According to PBEsol (partly with r2SCAN force constants) + T-matrix and Boltzmann transport, magnesium-site rhodium in MgO [Fm-3m] (+1 charge state, 1 × 10²⁰ defects per cm³, excluding phonon scattering by free carriers) (remark: the same calculation in r2SCAN missed its lab check on dopants that give free carriers) has a ⟨τ_ph-def⁻¹⟩ at 2 THz (mass difference only) of 1.6 ns⁻¹, a ⟨τ_ph-def⁻¹⟩ at 3 THz (mass difference only) of 17 ns⁻¹, a ⟨τ_ph-def⁻¹⟩ at 4 THz (mass difference only) of 220 ns⁻¹, a ⟨τ_ph-def⁻¹⟩ at 6 THz (mass difference only) of 78 ns⁻¹, a ⟨τ_ph-def⁻¹⟩ at 8 THz (mass difference only) of 27 ns⁻¹ and a ⟨τ_ph-def⁻¹⟩ at 12 THz (mass difference only) of 19 ns⁻¹.
At the HSE06 (partly with r2SCAN force constants) + T-matrix and Boltzmann transport level, aluminum-site rhenium in α-Al₂O₃ [R-3c] (defect conc. 1E20/cm3, q = +1, 3 unpaired e⁻, excl. free-carrier scattering) (remark: the same calculation in r2SCAN missed its lab check on dopants that give free carriers; leaves out scattering by the defect's spin or reorientation) shows a ⟨τ_ph-def⁻¹⟩ at 2 THz (mass difference only) of 4.6 ns⁻¹, a ⟨τ_ph-def⁻¹⟩ at 3 THz (mass difference only) of 78 ns⁻¹, a ⟨τ_ph-def⁻¹⟩ at 4 THz (mass difference only) of 550 ns⁻¹, a ⟨τ_ph-def⁻¹⟩ at 6 THz (mass difference only) of 82 ns⁻¹, a ⟨τ_ph-def⁻¹⟩ at 8 THz (mass difference only) of 68 ns⁻¹ and a ⟨τ_ph-def⁻¹⟩ at 12 THz (mass difference only) of 42 ns⁻¹.